First-principles data

## AuIrTe2 in R-3m
r2SCAN+rVV10 results
EFG V_zz (Au): -44.5 ×10²¹ V/m²
EFG asymmetry parameter η at the Au site: 0.00
magnitude of C_Q(Au): 588 MHz
highest NQR transition frequency for Au: 294 MHz
EFG V_zz (Ir): 16.3 ×10²¹ V/m²
EFG asymmetry parameter η at the Ir site: 0.00

## Ir1 Ti2 Zn2 in Cmmm
r²SCAN results
EFG V_zz (Ir): -3.13 ×10²¹ V/m²
EFG asymmetry parameter η at the Ir site: 0.42